Simulation summary

r²SCAN+SOC gives the (010) surface of AgGeSiP3 (Cm) (7.5 Å film) (remark: doubtful: it includes the strain energy of another functional's geometry) a surface energy per unit area of 0.7 J/m^2.

PET-OMat-S (machine-learned potential) predicts that C40 tantalum digermanide(0001) (P6_422) (9.0 Å film) (remark: doubtful) has a surface energy per unit area of 1.5 J/m^2.

DFT-r2SCAN predicts that hexagonal PrCd2(10-10) (P6/mmm) (8.8 Å film) has a surface energy per unit area of 1.2 J/m^2.

optB88-vdW gives the (11-20) surface of TiNbCAs (P-6m2) (8.1 Å film) (remark: doubtful: it includes the strain energy of another functional's geometry) a surface energy per unit area of 2.4 J/m^2.